HSE06@PBE run on orthorhombic Li4AlTaO6 (0 1 0) surface (Amm2), 10.3-Å-thick slab finished: ionization potential = 6.4 eV
PBE run on orthorhombic ordered Sn0.25Ge0.5Si0.25O2 (Pmmm), neutral tin-on-germanium antisite (SnGe) (site 2 of 2), calculated in a cell of 36 atoms finished: mean outward shift of the defect site's first shell of neighbours = 0.106 Å, largest shift of a host atom = 0.138 Å
LDA run on rhombohedral LuAlO3 (R3c) finished: calculated band gap = 4.8 eV
PBE run on rhombohedral LiCo3Fe3Si4 (R3m) finished: magnetic moment = 0.5 μB/atom